Simulation summary

formula, symmetry, system, functional, calculated minimum direct band gap [eV]
hexagonal ordered Ge0.5Si0.5C, P-6m2, -, HSE06 hybrid DFT, 1.229
tetragonal InHF2, P4/mmm, -, DFT (PBE), 2.041
tetragonal LaBiAl2O6, I-42m, -, DFT-LDA, 2.450
orthorhombic ordered Ga0.5Al0.5P0.5As0.5, Pmm2, "-2.4% uniaxial strain along [010], other dimensions held", GW (G0W0@PBE), 1.805